HSE06 run on silver antimonide Ag8Sb [No. 139] (remark: doubtful: it includes the strain energy of another functional's geometry) finished: E_f = 0.01 eV per atom
HSE03 run on Cd3MgS2Se2 [No. 160] finished: computed minimum vertical band gap = 1.647 eV, hole effective mass (harmonic mean over directions) = 0.389 m_0
HSE06 run on tantalum vanadium gallium carbide TaV3Ga2C2 [No. 156], (11-20) surface plane, 5.9-Å-thick slab (remark: doubtful: it includes the strain energy of another functional's geometry) finished: surface energy γ = 2.76 J m⁻²
BEEF-vdW run on Al2In2PSb3(010) [No. 8], 6.6-Å-thick slab (remark: doubtful: it includes the strain energy of another functional's geometry) finished: surface energy γ = 0.54 J m⁻²